DFT results

Formula, Method, Closest Al(ads)–Co(surf) contact [Å], Nearest-neighbour distance from adsorbate Al to surface Al [Å], Aluminum–nitrogen bond length in the adsorbate [Å], Carbon–nitrogen bond length in the adsorbate [Å]
adsorbed Al(N(CH3)2) fragment on the mixed Al–Co-terminated (110) facet of CoAl, rev-vdW-DF2, 2.36, 2.75, 1.78, 1.45